DFT-PBEsol gives TaMo3 (space group Fm-3m) an average volume per atom of 16 Å3/atom.
DFT-PBEsol predicts that SrZnIn2Pb (space group I4mm) has an average volume per atom of 27 Å3/atom.
SevenNet-l3i5 (machine-learned potential) gives ZrTiNb4Cd2 (space group Pmmm) (2 + 2 superlattice) an average volume per atom of 19 Å3/atom.
DFT-PBEsol gives PdPtSe4 (space group P21/c) (superlattice with 1/1 periodicity) an average volume per atom of 19 Å3/atom.
DFT-r2SCAN gives NaAgCdSeS (space group P3m1) (1 + 1 superlattice) an average volume per atom of 23 Å3/atom.
DFT-r2SCAN gives Hf2CuPd (space group P21/m) (superlattice with 4/4 periodicity) an average volume per atom of 17 Å3/atom.
SevenNet-l3i5 (machine-learned potential) gives NbNiPd (space group Pmmm) (superlattice with 1/1 periodicity) an average volume per atom of 15 Å3/atom.
DFT-HSE06 predicts that PbSeS (space group P21212) (superlattice with 2/2 periodicity) has an average volume per atom of 30 Å3/atom.
DFT-r2SCAN gives Cs2Al2BiAsH2 (space group P3m1) (superlattice with 1/1 periodicity) an average volume per atom of 28 Å3/atom.
PET-OMAD-S (machine-learned potential) predicts that Cu3In (space group I4/mmm) has an average volume per atom of 14 Å3/atom.
DFT-r2SCAN gives Cu3Ru3Ir2 (space group P-3m1) (superlattice with 2/2 periodicity) an average volume per atom of 13 Å3/atom.
DFT-PBEsol gives AuAg2S2 (space group I4/mmm) an average volume per atom of 20 Å3/atom.
SevenNet-l3i5 (machine-learned potential) gives YLuLa6O2 (space group Pmma) (superlattice with 2/2 periodicity) an average volume per atom of 28 Å3/atom.
r2SCAN+D3(BJ) predicts that Sc4AuAg2Cd (space group R-3m) has an average volume per atom of 20 Å3/atom.
DFT-r2SCAN predicts that Ta5VPdAu (space group Pmm2) (superlattice with 3/3 periodicity) has an average volume per atom of 17 Å3/atom.
DFT-PBEsol predicts that Ti2PdIrSiGe (space group P21) (superlattice with 2/2 periodicity) has an average volume per atom of 15 Å3/atom.